Computed values

According to r2SCAN, the Ti-Co-Cu compound Ti₆CoCu [I4/mmm] has a net magnetic moment of 0.00 μB/atom.
According to r2SCAN+rVV10, K₂LiEuI₆ (potassium lithium europium iodide) [Fm-3m] has a net magnetic moment of 0.60 μB/atom.